Simulation summary

Task: estimate the r²SCAN result for La2Rh2PtSi3 (space group Amm2, No. 38).
Answer: states at Fermi level with spin-orbit coupling 0.41 per eV per atom and cohesive energy with spin-orbit coupling 5.85 eV/atom

Task: estimate the r²SCAN result for Cr2IrB2 (space group Cmcm).
Answer: states at Fermi level with spin-orbit coupling 0.40 per eV per atom and cohesive energy with spin-orbit coupling 5.52 eV/atom

Q: What does r²SCAN give for LaEuPt2Ge4 (space group Amm2, No. 38)?
A: The states at Fermi level with spin-orbit coupling is 0.61 per eV per atom.

Q: What does r²SCAN give for Pd2PtAu (space group R3m, No. 160)?
A: The states at Fermi level with spin-orbit coupling is 1.20 per eV per atom.